monoclinic C2 Ge3 Si4 Sn1 [Cm], neutral Ge_i, 30-atom simulation cell
functional: PBEsol
DOS within ~0.4 eV of E_F: 0.087 states/eV per atom

hexagonal Mo1 S4 Ta1 [P-6m2], Cl_S (next to 3 Ta), 1 out of 16
functional: r2SCAN
DOS within ~0.4 eV of E_F: 0.237 states/eV per atom

HfTiS2Se2 [Pm], neutral Se-on-S antisite (next to 2 Hf and 1 Ti), 24-atom cell
functional: r2SCAN+D3(BJ)
remark: doubtful: the average over energy may be far from the value at the Fermi level itself, and can even change the other way
DOS within ~0.4 eV of E_F: 0.108 states/eV per atom

orthorhombic C1 Ge2 Sn3 [F222]
functional: PBEsol+D3
DOS within ~0.4 eV of E_F: 0.173 states/eV per atom

orthorhombic C4 Hf3 Ti1 [Cmmm]
functional: r2SCAN
DOS within ~0.4 eV of E_F: 0.128 states/eV per atom

tetragonal Mo1 W7 [P-4m2]
functional: PBEsol
DOS within ~0.4 eV of E_F: 0.469 states/eV per atom

tetragonal Ni1 Pt1 Si2 [P4mm]
functional: PBEsol
DOS within ~0.4 eV of E_F: 0.277 states/eV per atom

orthorhombic Hf2 Mg1 Zr1 [Pmm2]
functional: PBEsol
DOS within ~0.4 eV of E_F: 1.032 states/eV per atom